First-principles data

* Ga$_{4}$AlPN$_{6}$ (R3): DD-RSH-CAM calculated band gap 2.67 eV
* HfZrTiSe$_{6}$ (Cm), +2% uniaxial strain along [100], other dimensions held: rev-vdW-DF2 density of states within about 0.2 eV of the Fermi level 0.171 states/eV per atom, energy relative to the unstrained cell 2.990 meV/atom, uniaxial stress, positive in tension 2.132 GPa
* Pt5PbGe (P4/mmm): r²SCAN+SOC calculated band gap 0.00 eV
* AgCu2BiF8 (I-4), -3.6% uniaxial strain along [110]: r2SCAN volume 13.3 Å³/atom
* Sr$_{2}$CaIn$_{2}$As$_{4}$ (C2/m): PET-MAD-S 1.6 (machine-learned potential) formation energy -0.99 eV/atom
* Zr5WZn2 (I4/mmm): WC density of states within about 0.2 eV of the Fermi level 1.088 states/eV per atom
* Hf$_{5}$RhRu$_{4}$ (P4/mmm), +1% biaxial strain in the (001) plane: PBEsol volume 16.7 Å³/atom
* Ag4In3 (I4/mmm), at 5 GPa: PBEsol volume 18.4 Å³/atom